tetragonal LaRuCoB₂(100) surface in I-4m2, 5.6-Å-thick slab | HSE06 (remark: doubtful: it includes the strain energy of another functional's geometry) | γ_surf: 2.40 J m⁻²
BaCaF2 in R-3m, (10-10) surface, 3.8 Å film | r²SCAN | γ_surf: 0.50 J m⁻²
tetragonal TaRu₅Si₄(101) surface in P4/mmm, 11.4-Å-thick slab | GGA-PBEsol | γ_surf: 3.04 J m⁻²
cubic NbCr(110) surface in Pm-3m, 10.8-Å-thick slab | rVV10 | γ_surf: 2.81 J m⁻²
hexagonal Mg₃Y₃Au₂Ga(10-10) surface in P-62m, 13.1-Å-thick slab | r2SCAN+SOC (remark: doubtful: it includes the strain energy of another functional's geometry) | γ_surf: 1.34 J m⁻²
W2MoGe3Si3 in I4mm, (110) surface, 9.2 Å film | PET-OMAD-S (machine-learned potential) | γ_surf: 1.90 J m⁻²
orthorhombic Mg₂Y₂Cu(100) surface in Ibam, 9.5-Å-thick slab | PET-OMat-S (machine-learned potential) | γ_surf: 0.99 J m⁻²
monoclinic InGa₂AlO₆(001) surface in C2/c, 5.2-Å-thick slab | r²SCAN | γ_surf: 1.26 J m⁻²
W2MoSiC4 in P3m1, (11-20) surface, 6.2 Å film | LDA (remark: doubtful: it includes the strain energy of another functional's geometry) | γ_surf: 1.66 J m⁻²
rhombohedral NiCu(10-11) surface in R-3m, 6.4-Å-thick slab | r²SCAN | γ_surf: 2.00 J m⁻²
CoSn4 in P4/nbm, (100) surface, 9.3 Å film | LDA (remark: doubtful: it includes the strain energy of another functional's geometry) | γ_surf: 1.05 J m⁻²
monoclinic Ir₂Al₈Ge(010) surface in C2/m, 21.4-Å-thick slab | GGA-PBEsol | γ_surf: 1.44 J m⁻²